Relaxed structures from a DFT study of CoCp(CO)2 adsorbed on β-Si3N4(0001) with 6.0 OH and 6.0 NH per nm²

They can include metastable forms and reference structures, such as a clean host or a free molecule. Learned potentials proposed many of the starting structures, and made any amorphous part.

A slab (C7CoH41N60O11Si45), relaxed in r2SCAN+rVV10 with the first 60 atoms held:
165
Lattice="13.1581 0 0 -6.5791 11.3953 0 0 0 29" pbc="T T F"
H 10.907 0.976 5
H 6.859 1.361 5
H 1.971 1.461 5
H 4.328 4.775 5
H 0.28 5.159 5
H 8.55 5.26 5
H -2.251 8.573 5
H 6.859 8.957 5
H 1.971 9.058 5
H 4.546 1.866 5.36
H -0.657 2.727 5.36
H 9.268 3.005 5.359
H -2.033 5.664 5.36
H 5.922 6.525 5.36
H 2.689 6.803 5.359
H 4.546 9.463 5.36
H -0.657 10.323 5.36
H -3.89 10.602 5.359
N 8.772 0 6.197
Si 10.487 0.212 6.197
Si 7.731 1.379 6.197
Si 1.52 2.207 6.197
N -0.203 2.392 6.197
N 4.609 2.426 6.197
N 8.752 2.779 6.197
N 2.193 3.798 6.197
Si 3.908 4.011 6.197
Si 1.152 5.177 6.197
Si 8.099 6.006 6.197
N -1.97 6.225 6.197
N 6.376 6.191 6.197
N 2.173 6.577 6.197
N -4.386 7.597 6.197
Si -2.672 7.809 6.197
Si 7.731 8.975 6.197
Si 1.52 9.804 6.197
N -0.203 9.989 6.197
N 4.609 10.023 6.197
N -4.406 10.375 6.197
N 4.386 0 7.649
N 10.985 1.02 7.649
N 1.97 1.372 7.649
N 6.782 1.406 7.649
Si 5.059 1.591 7.649
Si -1.152 2.42 7.649
Si 9.251 3.586 7.649
N -2.193 3.799 7.649
N 4.406 4.818 7.649
N 0.203 5.205 7.649
N 8.549 5.171 7.649
Si -1.52 5.389 7.649
Si 5.427 6.218 7.649
Si 2.672 7.384 7.649
N 4.386 7.597 7.649
N -2.173 8.617 7.649
N 1.97 8.969 7.649
N 6.782 9.003 7.649
Si 5.059 9.188 7.649
Si -1.152 10.017 7.649
Si -3.908 11.183 7.649
N 8.771 -0.001 9.121
Si 10.492 0.198 9.097
Si 7.739 1.389 9.099
Si 1.508 2.212 9.099
N -0.219 2.396 9.102
N 4.613 2.409 9.1
N 8.767 2.788 9.099
N 2.194 3.802 9.114
Si 3.914 3.997 9.096
Si 1.161 5.191 9.097
Si 8.086 6.007 9.098
N -1.967 6.205 9.1
N 6.36 6.195 9.098
N 2.188 6.591 9.101
N -4.384 7.596 9.117
Si -2.664 7.795 9.099
Si 7.74 8.986 9.096
Si 1.502 9.806 9.099
N -0.223 9.996 9.101
N 4.614 10.005 9.102
N -4.399 10.391 9.101
N 10.993 0.995 10.547
N 6.797 1.427 10.549
N 4.419 4.795 10.545
N 0.219 5.229 10.547
N 8.526 5.168 10.546
N -2.16 8.59 10.55
N 6.796 9.002 10.543
N 1.953 1.389 10.552
Si 5.075 1.586 10.563
Si -1.161 2.4 10.567
Si 9.247 3.598 10.563
Si -1.503 5.385 10.564
Si 5.418 6.204 10.561
Si 2.666 7.406 10.562
N 1.939 8.972 10.551
Si 5.08 9.185 10.568
Si -1.172 10.006 10.564
Si -3.926 11.204 10.57
N 4.378 0.002 10.664
N -2.189 3.795 10.668
N 4.387 7.597 10.67
N -4.439 10.33 11.949
Si 10.466 0.223 12.014
Si 7.727 1.357 12.019
Si 1.544 2.221 12.02
N -0.162 2.407 11.981
N 4.566 2.447 11.969
N 8.755 2.731 11.97
Si 3.891 4.023 12.008
Si 1.151 5.161 12.011
Si 8.121 6.008 12.012
N -2.01 6.243 11.97
N 6.415 6.207 11.969
N 2.178 6.538 11.973
Si -2.688 7.825 12.019
Si 7.734 8.945 12.004
Si 1.529 9.813 12.018
N -0.173 10.024 11.968
N 4.576 10.05 11.969
N 2.195 3.809 12.122
N 8.776 7.586 12.136
N 2.19 11.392 12.149
H 4.123 1.825 12.643
H 9.525 2.634 12.632
H -0.468 3.126 12.638
H -2.478 5.624 12.63
H 2.96 6.421 12.618
H 6.126 6.939 12.618
H -0.48 10.733 12.632
H 4.161 9.441 12.675
H -3.791 10.415 12.726
H 11.837 1.41 13.235
H 5.272 5.201 13.22
H -0.564 5.752 13.23
H 1.862 8.005 13.174
O 10.912 1.121 13.302
O 6.744 1.32 13.32
O 2.109 1.45 13.342
H 6.027 1.969 13.252
H 8.452 4.231 13.25
O 4.352 4.898 13.31
O 0.171 5.122 13.316
O 8.639 5.181 13.322
O -2.225 8.672 13.333
O 6.771 8.845 13.32
H -1.314 8.995 13.251
O 2.022 8.956 13.317
H 6.063 9.504 13.358
H 1.563 0.764 13.739
H 4.445 7.429 14.424
O 0.09 0.175 15.104
C 4.498 7.808 15.432
C 5.828 10.867 15.479
O 9.051 0.312 15.647
H 6.689 7.963 15.808
C 3.336 10.963 15.769
H 2.361 8.123 15.97
Co 4.597 9.81 15.998
C 5.681 8.075 16.175
C 3.401 8.154 16.257
C 5.308 8.523 17.489
C 3.905 8.578 17.538
H 5.989 8.806 18.274
H 3.304 8.911 18.369

A slab (C7CoH41N60O11Si45), relaxed in r2SCAN+rVV10 with the first 60 atoms held:
165
Lattice="13.1581 0 0 -6.5791 11.3953 0 0 0 29" pbc="T T F"
H 10.907 0.976 5
H 6.859 1.361 5
H 1.971 1.461 5
H 4.328 4.775 5
H 0.28 5.159 5
H 8.55 5.26 5
H -2.251 8.573 5
H 6.859 8.957 5
H 1.971 9.058 5
H 4.546 1.866 5.36
H -0.657 2.727 5.36
H 9.268 3.005 5.359
H -2.033 5.664 5.36
H 5.922 6.525 5.36
H 2.689 6.803 5.359
H 4.546 9.463 5.36
H -0.657 10.323 5.36
H -3.89 10.602 5.359
N 8.772 0 6.197
Si 10.487 0.212 6.197
Si 7.731 1.379 6.197
Si 1.52 2.207 6.197
N -0.203 2.392 6.197
N 4.609 2.426 6.197
N 8.752 2.779 6.197
N 2.193 3.798 6.197
Si 3.908 4.011 6.197
Si 1.152 5.177 6.197
Si 8.099 6.006 6.197
N -1.97 6.225 6.197
N 6.376 6.191 6.197
N 2.173 6.577 6.197
N -4.386 7.597 6.197
Si -2.672 7.809 6.197
Si 7.731 8.975 6.197
Si 1.52 9.804 6.197
N -0.203 9.989 6.197
N 4.609 10.023 6.197
N -4.406 10.375 6.197
N 4.386 0 7.649
N 10.985 1.02 7.649
N 1.97 1.372 7.649
N 6.782 1.406 7.649
Si 5.059 1.591 7.649
Si -1.152 2.42 7.649
Si 9.251 3.586 7.649
N -2.193 3.799 7.649
N 4.406 4.818 7.649
N 0.203 5.205 7.649
N 8.549 5.171 7.649
Si -1.52 5.389 7.649
Si 5.427 6.218 7.649
Si 2.672 7.384 7.649
N 4.386 7.597 7.649
N -2.173 8.617 7.649
N 1.97 8.969 7.649
N 6.782 9.003 7.649
Si 5.059 9.188 7.649
Si -1.152 10.017 7.649
Si -3.908 11.183 7.649
N 8.771 0 9.119
Si 10.492 0.198 9.098
Si 7.739 1.39 9.099
Si 1.505 2.209 9.1
N -0.22 2.398 9.099
N 4.613 2.407 9.102
N 8.765 2.79 9.098
N 2.193 3.799 9.12
Si 3.914 3.995 9.099
Si 1.162 5.19 9.097
Si 8.083 6.008 9.097
N -1.968 6.208 9.098
N 6.358 6.195 9.1
N 2.189 6.589 9.1
N -4.387 7.597 9.118
Si -2.667 7.797 9.098
Si 7.74 8.989 9.098
Si 1.504 9.806 9.098
N -0.222 9.992 9.101
N 4.614 10.005 9.1
N -4.392 10.389 9.102
N 10.996 0.994 10.548
N 0.219 5.234 10.547
N 8.521 5.173 10.548
N 1.947 8.974 10.547
N 1.943 1.377 10.553
N 6.8 1.43 10.551
Si 5.079 1.584 10.568
Si -1.167 2.405 10.56
Si 9.244 3.603 10.56
N 4.416 4.79 10.551
Si -1.502 5.384 10.557
Si 5.413 6.201 10.564
Si 2.668 7.406 10.561
N -2.163 8.588 10.553
N 6.802 9.026 10.55
Si 5.081 9.186 10.564
Si -1.161 9.999 10.57
Si -3.912 11.202 10.568
N -2.194 3.799 10.655
N 4.389 7.597 10.662
N -2.191 11.392 10.663
Si 10.473 0.224 12.019
Si 7.735 1.361 12.018
Si 1.531 2.221 12.018
N -0.171 2.428 11.963
N 4.562 2.439 11.974
N 8.766 2.733 11.966
Si 3.889 4.015 12.019
Si 1.152 5.162 12.013
Si 8.112 6.013 12.014
N -2.014 6.233 11.971
N 6.409 6.214 11.972
N 2.185 6.533 11.969
Si -2.69 7.813 12.014
Si 7.736 8.958 12.017
Si 1.542 9.815 12.017
N -0.159 10.002 11.968
N 4.573 10.042 11.971
N -4.398 10.331 11.973
N 8.776 0.001 12.146
N 2.19 3.804 12.143
N 8.769 7.592 12.136
H 9.534 2.641 12.63
H -0.48 3.135 12.63
H -2.51 5.612 12.612
H 2.965 6.423 12.617
H 6.107 6.932 12.63
H 4.099 9.422 12.628
H 4.119 1.817 12.652
H -3.641 10.271 12.655
H -0.493 10.658 12.673
H 11.854 1.4 13.242
H 6.014 1.957 13.241
H 5.263 5.197 13.244
H -0.612 5.732 13.15
H 1.912 8.022 13.2
H 6.026 9.553 13.245
H 1.878 0.466 13.308
O 10.936 1.094 13.317
O 6.763 1.345 13.322
O 2.038 1.419 13.339
H 8.454 4.236 13.251
O 4.345 4.89 13.32
O 0.155 5.149 13.307
O 8.643 5.187 13.318
O -2.27 8.648 13.347
O 6.754 8.914 13.321
O 2.099 8.972 13.302
H -1.344 8.924 13.409
O 4.395 0.107 14.649
H -0.036 7.295 14.901
C -1.39 10.884 15.219
O 8.546 0.34 15.591
C 1.072 11.033 15.739
C -0.142 7.855 15.816
H -2.348 8.113 16.018
Co -0.224 9.934 16.026
H 1.965 8.22 16.433
C -1.361 8.271 16.424
C 0.911 8.323 16.636
C -1.058 8.933 17.663
C 0.341 8.973 17.79
H -1.777 9.358 18.343
H 0.899 9.437 18.589
